With r2SCAN+SOC, we obtain for Pt3Ag2 (space group I4/mmm) (remark: doubtful: it includes the strain energy of another functional's geometry) a formation energy of 0.00 eV/atom.